We ran r²SCAN on TiGeSi2O8 (Immm) and found that its formation energy from the elements is -2.7 eV/atom.
When TiPSe (Immm, #71) is calculated with optPBE-vdW, the formation energy from the elements is -1.0 eV/atom.
When ScVB4 (P6/mmm, #191) is calculated with LAK, the formation energy from the elements is -0.9 eV/atom.
When Sr3ZnO4 (Cmmm, #65) is calculated with LDA (remark: doubtful: it includes the strain energy of another functional's geometry), the formation energy from the elements is -2.5 eV/atom.
When Sc2HfGa (P4/mmm, #123) is calculated with GGA-PBEsol, the formation energy from the elements is -0.3 eV/atom.
When bismuth orthotantalate (P-1, #2) is calculated with GGA-PBEsol, the formation energy from the elements is -2.3 eV/atom.
When YIn3N4 (P-43m, #215) is calculated with rSCAN, the formation energy from the elements is -0.5 eV/atom.
We ran r2SCAN+D3(BJ)-ATM on sodium hexafluorostannate(IV) (P-31m, #162) and found that its formation energy from the elements is -3.0 eV/atom.
When InTi2Mo (P4/mmm, #123) is calculated with r²SCAN, the formation energy from the elements is -0.3 eV/atom.
We ran PET-OMat-S (machine-learned potential) on TaSiCSn (R3m, #160) and found that its formation energy from the elements is 0.7 eV/atom.
We ran rVV10 on GeSbSe3 (R3m, #160) and found that its formation energy from the elements is -0.2 eV/atom.
When magnesium germanium nitride (P6_3/mmc, #194) is calculated with r²SCAN, the formation energy from the elements is 0.0 eV/atom.